## magnesium zinc oxide (MgZn$_3$O$_4$) (No. 8), F dopant on an O site, 2a site, fractional coordinates 0.56, 0, 0.22, growth limit where the defect forms most readily
r2SCAN with HSE06 band edges results
formation energy with Fermi level at valence band top (charge +1): -1.76 eV
formation energy with Fermi level at valence band top (charge 0): 1.26 eV

## Cu2ZnGeTe4 (I-42m), dilute Ga solute
r2SCAN+rVV10 results
remark: it replaces Ge
heat of solution at saturation: -0.05 eV
change of volume: -2.8 Å³ per solute atom